RPBE//rev-vdW-DF2 predicts that CH3CH(CH3)N* → CH3C(CH3)N* + H* on Al/Cu-terminated θ-CuAl2(101) has an E_TS − E_IS, with the adsorbed reactant as initial state of 1.45 eV.

r2SCAN+rVV10//rev-vdW-DF2 predicts that chlorine transfer to the surface (RuCl4* → RuCl3* + Cl*) on Al-terminated RuAl(100) with an initial Al adatom density of 14.9 nm⁻² (slab area 1.07 × 10⁻¹⁴ cm² per cell) (remark: the same calculation in rev-vdW-DF2 missed its lab check on clean surfaces' barriers; an adsorbed state may be short-lived; the saddle has no imaginary mode on a rigid slab; the layer is metastable; the saddle is mainly another motion than the bond's breaking; may be bound too weakly, as this method favours another spin) has an E_TS − E_IS, with the adsorbed reactant as initial state of 0.13 eV.

r2SCAN+rVV10//rev-vdW-DF2 gives the reaction Rh(Me-amd)(CO)2* → Rh(Me-amd)(CO)* + CO* on Rh(111) precovered with 5.7 NH per nm² (1.57 nm² cell, Me-amd: N,N'-dimethylacetamidinate) (remark: the same calculation in rev-vdW-DF2 missed its lab check on clean surfaces' barriers; the slab's lower magnetic state isn't used) an E_TS − E_IS, with the adsorbed reactant as initial state of 0.27 eV, a TS energy vs. gas-phase reactant of -2.59 eV and a ΔΔE_TS (covered − clean, each vs. gas phase) of 1.37 eV.

r2SCAN+rVV10//rev-vdW-DF2 gives the reaction SiH2I2* → SiH2I* + I* on Si-terminated IrSi(011) (axes b < a < c) precovered with 2.5 CH2CHCH2 per nm² (slab area 1.57 × 10⁻¹⁴ cm² per cell) (remark: the same calculation in rev-vdW-DF2 missed its lab check on clean surfaces' barriers; it may split as it lands; the saddle is mainly another motion than the bond's breaking) an E_TS − E_IS, with the adsorbed reactant as initial state of 0.85 eV.

optB88-vdW//rev-vdW-DF2 gives the dissociation of SiH(CH3)3* into SiH(CH3)2* and CH3* on the Ru(0001) surface precovered with CH3 at 5.9 nm⁻² (slab area 1.02 × 10⁻¹⁴ cm² per cell) (remark: the same calculation in rev-vdW-DF2 missed its lab check on clean surfaces' barriers; an adsorbed state may be short-lived; only an estimate, as no saddle converged) an E_TS − E_IS, with the adsorbed reactant as initial state of 0.72 eV.

r2SCAN+rVV10//rev-vdW-DF2 gives the reaction Me-amd* → CH3NC(CH3)NCH2* + H* on Al-terminated NiAl(100) (Me-amd: N,N'-dimethylacetamidinate) (remark: the same calculation in rev-vdW-DF2 missed its lab check) an E_TS − E_IS, with the adsorbed reactant as initial state of 0.67 eV.

rev-vdW-DF2 predicts that the reaction Mo((CH3)3CN)2(N(CH3)2)2* → Mo((CH3)3CN)(N(CH3)2)2* + (CH3)3CN* on Mo(110) precovered with 14.3 Zn per nm² (1.75 nm² cell) (remark: this method missed its lab check on clean surfaces' barriers) has an E_TS − E_IS, with the adsorbed reactant as initial state of 2.11 eV and a TS energy vs. gas-phase reactant of 0.93 eV.

r2SCAN+rVV10//rev-vdW-DF2 gives the bond scission of adsorbed CH3C(O)2CHC(CH2)O that gives CH3C(O)2CHC(CH)O* and H* on iridium (100) (remark: the same calculation in rev-vdW-DF2 missed its lab check) an E_TS − E_IS, with the adsorbed reactant as initial state of 0.68 eV.

optB88-vdW//rev-vdW-DF2 gives the reaction Co(iPr-amd)2* → Co(iPr-amd)* + iPr-amd* on Si-terminated CoSi2(111) (iPr-amd: N,N'-diisopropylacetamidinate) (remark: the same calculation in rev-vdW-DF2 missed its lab check) an E_TS − E_IS, with the adsorbed reactant as initial state of 0.43 eV and a TS energy vs. gas-phase reactant of -2.42 eV.

RPBE//rev-vdW-DF2 gives the reaction PH2* → PH* + H* on Al-terminated Ni2Al3(10-11) an E_TS − E_IS, with the adsorbed reactant as initial state of 0.89 eV.

RPBE//rev-vdW-DF2 gives bond cleavage in adsorbed MoOI yielding MoI* + O* on the Mo/Si termination of tetragonal MoSi2(110) (remark: the saddle has no imaginary mode on a rigid slab) an E_TS − E_IS, with the adsorbed reactant as initial state of 1.23 eV.

rev-vdW-DF2 predicts that SiH2I2* → SiH2I* + I* on Ni/Si-terminated NiSi(111) with 5.2 I per nm² already adsorbed (slab area 1.16 × 10⁻¹⁴ cm² per cell) (remark: this method missed its lab check on clean surfaces' barriers; it may split as it lands; the surface itself rearranges) has an E_TS − E_IS, with the adsorbed reactant as initial state of 1.48 eV.

rev-vdW-DF2 predicts that the reaction CH2NH* → CH2N* + H* on Al/Cu-terminated η2-CuAl(001) (axes b < c < a) (remark: this method missed its lab check) has an E_TS − E_IS, with the adsorbed reactant as initial state of 1.88 eV and a TS energy vs. gas-phase reactant of -0.30 eV.

RPBE//rev-vdW-DF2 predicts that the decomposition of adsorbed Ti(CH3)Cl3 to adsorbed Ti(CH2)Cl3 and adsorbed H on silicon-terminated C54 TiSi2(111) with 17.6 preadsorbed titanium atoms per square nanometer (slab area 1.36 × 10⁻¹⁴ cm² per cell) (remark: the program warned about an electronic state; it may split as it lands) has an E_TS − E_IS, with the adsorbed reactant as initial state of 0.44 eV.

RPBE//rev-vdW-DF2 predicts that the reaction HfH(cyclo[CCHCHCHCH])Cp(NH)Cl* → HfH(cyclo[CCHCHCHCH])Cp(NH)* + Cl* on Hf/N-terminated HfN(100) has an E_TS − E_IS, with the adsorbed reactant as initial state of 0.13 eV.

rev-vdW-DF2 predicts that the Ni(CH2CHCH2)(CH2CCH2)–H bond-breaking step Ni(CH2CHCH2)2* → Ni(CH2CHCH2)(CH2CCH2)* + H* on Ni-terminated δ-Ni2Si(100) (b < a < c) with 5.7 Cl nm⁻² preadsorbed (slab area 1.05 × 10⁻¹⁴ cm² per cell) (remark: this method missed its lab check on clean surfaces' barriers; the layer rearranges into a higher form than its reference, and a lower one may exist; DFT didn't follow the whole path) has an E_TS − E_IS, with the adsorbed reactant as initial state of 1.13 eV and a TS energy vs. gas-phase reactant of -0.55 eV.